{"formula": "orthorhombic ordered Zr0.8Hf0.2O2", "sg": "No. 71", "xc": "GGA-PBEsol", "ΔH_f [eV atom⁻¹]": -3.48}
{"formula": "monoclinic Ni2CoPtSi4", "sg": "No. 6", "xc": "GGA-PBE", "remark": "doubtful: it includes the strain energy of another functional's geometry", "ΔH_f [eV atom⁻¹]": -0.54}
{"formula": "orthorhombic Sn7La3", "sg": "No. 65", "xc": "PET-MAD-S 1.6 (machine-learned potential)", "ΔH_f [eV atom⁻¹]": -0.70}
{"formula": "trigonal NbTaHfC3", "sg": "No. 164", "case": "ordered, space group P-3m1, 0% unlike pairs", "xc": "GGA-PBE", "ΔH_f [eV atom⁻¹]": -0.77}
{"formula": "rhombohedral Ga2InAlO6", "sg": "No. 146", "xc": "LDA", "ΔH_f [eV atom⁻¹]": -2.41}
{"formula": "orthorhombic VCr2O5", "sg": "No. 63", "xc": "PBE+U", "ΔH_f [eV atom⁻¹]": -2.36}
{"formula": "WMo2ReS8", "sg": "P-6m2", "xc": "r²SCAN", "remark": "doubtful: it includes the strain energy of another functional's geometry", "ΔH_f [eV atom⁻¹]": -0.78}
{"formula": "orthorhombic Cu2LiNaO2", "sg": "No. 71", "xc": "GGA-PBE", "remark": "doubtful: the cell isn't fully relaxed", "ΔH_f [eV atom⁻¹]": -1.03}
{"formula": "WPt3", "sg": "I4/mmm", "xc": "revTPSS", "remark": "doubtful: it includes the strain energy of another functional's geometry", "ΔH_f [eV atom⁻¹]": -0.25}
{"formula": "monoclinic Mn4LaRbAs4", "sg": "No. 12", "xc": "MACE-MPA-0 (machine-learned potential)", "ΔH_f [eV atom⁻¹]": -0.49}
{"formula": "ZrTiN2", "sg": "P-6m2", "xc": "PET-OMAD-S (machine-learned potential)", "ΔH_f [eV atom⁻¹]": -1.85}
{"formula": "tetragonal AlRuBi2O6", "sg": "No. 123", "xc": "r²SCAN", "remark": "doubtful: it includes the strain energy of another functional's geometry", "ΔH_f [eV atom⁻¹]": -1.52}
{"formula": "Ru4GeSi3", "sg": "R3", "xc": "BLYP", "ΔH_f [eV atom⁻¹]": -0.29}
{"formula": "orthorhombic Al4VNbSc2Sb4", "sg": "No. 21", "xc": "PET-OMat-S (machine-learned potential)", "ΔH_f [eV atom⁻¹]": -0.22}
{"formula": "orthorhombic TaRuO4", "sg": "No. 65", "xc": "r²SCAN", "remark": "doubtful: it includes the strain energy of another functional's geometry", "ΔH_f [eV atom⁻¹]": -2.13}
{"formula": "cubic ScYN2", "sg": "No. 227", "xc": "SCAN", "remark": "doubtful: it includes the strain energy of another functional's geometry", "ΔH_f [eV atom⁻¹]": -2.08}
{"formula": "rutile SnO2", "sg": "No. 136", "xc": "GGA-PBEsol", "remark": "doubtful: it includes the strain energy of another functional's geometry", "ΔH_f [eV atom⁻¹]": -1.74, "experimental value": "formation enthalpy -577.63 kJ/mol (tetragonal, 298 K)"}
{"formula": "TaNb2C3", "sg": "Amm2", "xc": "r²SCAN", "ΔH_f [eV atom⁻¹]": -0.27}
{"formula": "rhombohedral Nb5CN4", "sg": "No. 166", "xc": "GGA-PBE", "ΔH_f [eV atom⁻¹]": -0.93}
{"formula": "Pb5STe4", "sg": "I4/mmm", "xc": "PET-MAD-S 1.6 (machine-learned potential)", "ΔH_f [eV atom⁻¹]": -0.53}
{"formula": "trigonal BAlAsBi", "sg": "No. 156", "xc": "GGA-PBEsol", "ΔH_f [eV atom⁻¹]": 0.29}
{"formula": "tetragonal NbScO4", "sg": "No. 115", "xc": "GGA-PBEsol", "remark": "doubtful: it includes the strain energy of another functional's geometry", "ΔH_f [eV atom⁻¹]": -3.05}
{"formula": "rhombohedral Cd2Pt2RuCr", "sg": "No. 160", "xc": "PET-OMat-S (machine-learned potential)", "ΔH_f [eV atom⁻¹]": 0.35}
{"formula": "Ti2Co2Cd", "sg": "P4/mbm", "xc": "GGA-PBE", "ΔH_f [eV atom⁻¹]": -0.24}